First-principles data

Within r²SCAN, the (21-30) face of silica (P6322, #182) (top layer O, then Si2O, O and O) is found to have an occupied surface-state level above the bulk VBM of 2.06 eV, a bulk CBM minus lowest unoccupied surface-state energy of 0.41 eV and a directionally averaged tensile surface stress of 2.0 N/m. The (10-14) face of LaAu3F12 (R-3c, #167) (top layer F (out of AuF2), then F, AuF (out of AuF2) and F) was studied in r²SCAN, where its occupied surface-state level above the bulk VBM equals 0.36 eV, its bulk CBM minus lowest unoccupied surface-state energy equals 0.22 eV and its directionally averaged tensile surface stress equals 0.3 N/m.